Within rVV10, Bi substituting for Te in Cu2Te (C2/m) (1 in 8) is found to have a DOS within ~0.4 eV of EF of 0.299 states/eV per atom.
Within r2SCAN meta-GGA, Hf substituting for Ti in TiMoCu (P4/nmm) (1 in 8) is found to have a DOS within ~0.4 eV of EF of 0.519 states/eV per atom.
Within LAK, Ir4O19PW4 (No. 8) is found to have a DOS within ~0.4 eV of EF of 0.286 states/eV per atom.
Within AM05, Ag substituting for Zn in Ru2ZnAl3 (P4/mmm) (1 in 4) (remark: doubtful) is found to have a DOS within ~0.4 eV of EF of 0.335 states/eV per atom.
Within r2SCAN meta-GGA, Si5Ta4V2 (No. 15) is found to have a DOS within ~0.4 eV of EF of 0.509 states/eV per atom.
pyrochlore Ir2Lu2O7 was studied in r2SCAN+D3(BJ), where its DOS within ~0.4 eV of EF equals 0.435 states/eV per atom.
Within DFT (PBEsol), Zr(Hf) (18-fold site) in Fe12Hf2P7 (No. 174) (1 of 4 replaced) is found to have a DOS within ~0.4 eV of EF of 0.792 states/eV per atom, a DOS spin polarization near EF of 5.46 %, a cell spin magnetic moment of 1.636 Bohr magnetons and a maximum site-projected spin moment of 0.613 Bohr magnetons.
Within HSE06 hybrid DFT, CoSbTe (P21/c) (remark: doubtful: the average over energy may be far from the value at the Fermi level itself, and can even change the other way) is found to have a DOS within ~0.4 eV of EF of 0.170 states/eV per atom.
InLa12Sn3 (No. 123) was studied in DFT (PBEsol), where its DOS within ~0.4 eV of EF equals 1.182 states/eV per atom.
Within DFT (PBEsol), neutral Va(Hf) (site 1 of 2) in C5Hf4V (No. 166) (30 atoms/cell) is found to have a DOS within ~0.4 eV of EF of 0.423 states/eV per atom.
Within BEEF-vdW, D022 Al3V (remark: doubtful: the average over energy may be far from the value at the Fermi level itself, and can even change the other way) is found to have a DOS within ~0.4 eV of EF of 0.289 states/eV per atom.
Within r2SCAN+D3(BJ)-ATM, I(Te) (site 2 of 4) in HfSe2Te2Ti (No. 156) (1 of 12 replaced) is found to have a DOS within ~0.4 eV of EF of 0.422 states/eV per atom.
Nb(Mo) in alpha-B2Mo (No. 191) (5.56% Nb doping) was studied in revTPSS, where its DOS within ~0.4 eV of EF equals 0.464 states/eV per atom.
Rh12Sb3V (No. 229) was studied in DFT (PBEsol), where its DOS within ~0.4 eV of EF equals 0.715 states/eV per atom and its mixing enthalpy with respect to Pm-3m VRh3 and Pm-3m SbRh3 equals 0.547 meV per atom.
GeMoRh6 (No. 123) was studied in vdW-DF3-opt1, where its DOS within ~0.4 eV of EF equals 0.706 states/eV per atom.
Within SOGGA, In(Ti) in β-AuTi3 (No. 223) (1 of 24 replaced) is found to have a DOS within ~0.4 eV of EF of 1.130 states/eV per atom.
A neutral Hf interstitial in Hf2Nb2C3 (P-1) (35-atom cell) was studied in rMS-RPBEl, where its DOS within ~0.4 eV of EF equals 0.339 states/eV per atom.
C(N) in Hf3NZr6 (No. 36) (1 of 4 replaced) was studied in r2SCAN+SOC, where its DOS within ~0.4 eV of EF equals 0.751 states/eV per atom.
Neutral Ti(V) (site 1 of 2) in Sb2TiV5 (No. 115) (32 atoms/cell) was studied in DFT (PBEsol), where its DOS within ~0.4 eV of EF equals 1.131 states/eV per atom.
Within DFT (PBEsol), neutral C(i) in C6CrNb4Zr (No. 10) (24 atoms/cell) (remark: not the ground state) is found to have a DOS within ~0.4 eV of EF of 0.408 states/eV per atom, a cell spin magnetic moment of 0.000 Bohr magnetons and a maximum site-projected spin moment of 0.000 Bohr magnetons.
C3Hf5N3Ti (No. 156) was studied in mBEEF, where its DOS within ~0.4 eV of EF equals 0.242 states/eV per atom.
Fe substituting for Ni in NiCo2S4 (I41/amd) (1 in 4) was studied in r2SCAN meta-GGA, where its DOS within ~0.4 eV of EF equals 0.568 states/eV per atom.
Neutral Vac(Mo) (site 2 of 3) in Mo3N2W (No. 115) (24 atoms/cell) was studied in rev-vdW-DF2, where its DOS within ~0.4 eV of EF equals 0.545 states/eV per atom.
Within r2SCAN meta-GGA, neutral Vac(Mo) (site 3 of 4) in CMo4N7Zr4 (No. 6) (32 atoms/cell) is found to have a DOS within ~0.4 eV of EF of 0.356 states/eV per atom.
NbSe2Te2Zr (No. 10) was studied in HSE06+D3(BJ), where its DOS within ~0.4 eV of EF equals 0.417 states/eV per atom.
Within rMS-RPBEl, Al4GaIr5 (No. 123) is found to have a DOS within ~0.4 eV of EF of 0.380 states/eV per atom.
Within DFT (PBEsol), neutral B(Co) in B4Co4MgSc (No. 123) (40 atoms/cell) is found to have a DOS within ~0.4 eV of EF of 0.475 states/eV per atom.
La2CuCoGe4 (Pm) was studied in DFT (PBEsol), where its DOS within ~0.4 eV of EF equals 0.477 states/eV per atom.
Within r2SCAN meta-GGA, Ba3OsP6Rh3Ru2 (No. 22) is found to have a DOS within ~0.4 eV of EF of 0.357 states/eV per atom and a mixing enthalpy with respect to I-4m2 BaRuRhP2 and I-4m2 BaOsRhP2 of -1.783 meV per atom.
Within HSE06 hybrid DFT, Ti(Nb) in NbPd3Zn2 (No. 123) (1 of 4 replaced) is found to have a DOS within ~0.4 eV of EF of 0.326 states/eV per atom.
Lu(Pt) in A15 Nb3Pt (1 of 8 replaced) was studied in r2SCAN meta-GGA, where its DOS within ~0.4 eV of EF equals 0.971 states/eV per atom.
Within HSE06+D3(BJ), neutral Se(i) in HfSe6Te2Zr3 (No. 156) (36 atoms/cell) is found to have a DOS within ~0.4 eV of EF of 0.169 states/eV per atom.